{"compound": "tetragonal Ag3GaLa2Zn4", "space_group": "P-4m2", "method": "r2SCAN meta-GGA", "La 5d partial density of states at the Fermi level per eV per La atom": 1.48, "La 4f partial density of states at the Fermi level per eV per La atom": 0.13, "Ag 4d partial density of states at the Fermi level per eV per Ag atom": 0.059, "Zn 3d partial density of states at the Fermi level per eV per Zn atom": 0.010, "Ga 4s partial density of states at the Fermi level per eV per Ga atom": 0.038, "Ga 4p partial density of states at the Fermi level per eV per Ga atom": 0.60}
{"compound": "orthorhombic CP2Sc4", "space_group": "Pbam", "method": "r2SCAN meta-GGA", "Sc 3d partial density of states at the Fermi level per eV per Sc atom": 0.87, "C 2p partial density of states at the Fermi level per eV per C atom": 0.070, "P 3p partial density of states at the Fermi level per eV per P atom": 0.066}
{"compound": "orthorhombic Ga2Pd7Pt2", "space_group": "Imm2", "method": "r2SCAN meta-GGA", "Pd 4d partial density of states at the Fermi level per eV per Pd atom": 0.52, "Pt 5d partial density of states at the Fermi level per eV per Pt atom": 1.00, "Ga 4s partial density of states at the Fermi level per eV per Ga atom": 0.069, "Ga 4p partial density of states at the Fermi level per eV per Ga atom": 0.17}
{"compound": "ScCu2Ga", "space_group": "P63/mmc", "method": "r2SCAN meta-GGA", "Sc 3d partial density of states at the Fermi level per eV per Sc atom": 1.04, "Cu 3d partial density of states at the Fermi level per eV per Cu atom": 0.14, "Ga 4s partial density of states at the Fermi level per eV per Ga atom": 0.019, "Ga 4p partial density of states at the Fermi level per eV per Ga atom": 0.52}
{"compound": "YSc3Zr2", "space_group": "Cmcm", "method": "r2SCAN meta-GGA", "Y 4d partial density of states at the Fermi level per eV per Y atom": 1.10, "Sc 3d partial density of states at the Fermi level per eV per Sc atom": 1.18, "Zr 4d partial density of states at the Fermi level per eV per Zr atom": 0.98}
{"compound": "orthorhombic MgPt3Ti2", "space_group": "Cmmm", "method": "r2SCAN meta-GGA", "Ti 3d partial density of states at the Fermi level per eV per Ti atom": 1.02, "Pt 5d partial density of states at the Fermi level per eV per Pt atom": 0.25}
{"compound": "ScPd2In3", "space_group": "Pmc21", "method": "r2SCAN meta-GGA", "Sc 3d partial density of states at the Fermi level per eV per Sc atom": 0.67, "Pd 4d partial density of states at the Fermi level per eV per Pd atom": 0.12, "In 5s partial density of states at the Fermi level per eV per In atom": 0.060, "In 5p partial density of states at the Fermi level per eV per In atom": 0.26}
{"compound": "hexagonal AlErPd", "space_group": "P-62m", "method": "r2SCAN meta-GGA", "Er 5d partial density of states at the Fermi level per eV per Er atom": 0.82, "Pd 4d partial density of states at the Fermi level per eV per Pd atom": 0.19, "Al 3p partial density of states at the Fermi level per eV per Al atom": 0.64}